Simulation summary

Compound; Symmetry; System; Theory; Remark; Result
Ge2RhVTe6; R3; -; DFT (LDA); -; net magnetic moment 0.21 μB per atom
InTe; R3m; sheet, 2 layers; PBE+D3(BJ); -; cleavage energy 0.32 J/m²
Mg4SiGe; P4/mmm, tetragonal; Li-on-Mg substitution (LiMg), 1 in 16; DFT (PBE); -; "lattice constant a 4.507 Å; lattice constant c 6.377 Å; mean distance from the doped site to its 4 nearest neighbours 2.764 Å; change in volume per atom -0.464 %"
SnSi3O8; P2/m, monoclinic; N-on-O substitution (NO) (site 4 of 4), 12.5% N; DFT (PBEsol); -; "net spin moment of the cell 1 μB; largest spin moment on one atom 0.303 μB"
MgZnO2; P3m1; (11-20) surface, 9.9 Å film; DFT (PBE); -; "mean distance to the nearest neighbour 1.950 Å; distance between the film's outermost nuclei 8.318 Å; shortest distance between two atoms 1.888 Å"
CaGe; -; (001) film, about 8 Å thick, with Gd for the outermost Ca; PBEsol+U; -; work function 3.26 eV
FeLiN (11-20); P6_3mc, hexagonal; 5.9 Å film; DFT (PBEsol); doubtful; surface energy 1.90 J/m²
PdPtSe4 (010); P2_1/c, monoclinic; 8.9 Å film; DFT (PBEsol); -; "mean distance to the nearest neighbour 2.383 Å; distance between the film's outermost nuclei 7.736 Å; shortest distance between two atoms 2.364 Å"